Computed values

[r2SCAN+rVV10] Mg₃CdTe₄ [#115]: CBM effective mass = 0.19 m₀
[r2SCAN+rVV10] BaAg2AsS4 [I222]: logarithmic volume derivative of the magnetic moment = 0.45, bulk modulus −V(∂P/∂V) = 42.1 GPa
[hybrid DFT (HSE06)] AgMn2Se4 [Fd-3m]: calculated spin-resolved band gap (one channel) = 1.92 eV
[DFT (r2SCAN)] RbGd₂CuSeS₃ [#63]: ⟨V_Bader⟩(Rb) = 25.6 Å3, ⟨V_Bader⟩(Gd) = 17.1 Å3, ⟨V_Bader⟩(Cu) = 14.0 Å3, ⟨V_Bader⟩(Se) = 31.6 Å3, ⟨V_Bader⟩(S) = 30.7 Å3
[r2SCAN+U] GaAl2VO6 [R3]: V quadrupolar coupling magnitude = 11.9 MHz, frequency of the uppermost V NQR line = 2.56 MHz
[DFT (r2SCAN)] Ba₃LaSn₂O₉ [#164]: Fermi-level density of states g(E_F) in the presence of SOC = 0.53 per eV per atom
[r2SCAN+rVV10] TeSe [#87]: volume-normalized absorption cross section of a small nanosphere in water (400–700 nm) = 8.2 μm²/μm³, volume-normalized absorption cross section of a small nanosphere in water (700–1350 nm) = 5.5 μm²/μm³
[DFT (r2SCAN)] Sc₂W₃Ge₄ [#14]: plasma frequency = 1.98 eV, root mean square (RMS) electron velocity on the Fermi surface = 2.74 ×10⁵ m/s, λ × ρ_0 = 37.9 ×10⁻¹⁶ Ω m², lowest Drude plasma frequency = 1.70 eV, maximum Drude plasma frequency = 2.19 eV, ρ × λ (best axis) = 32.0 ×10⁻¹⁶ Ω m²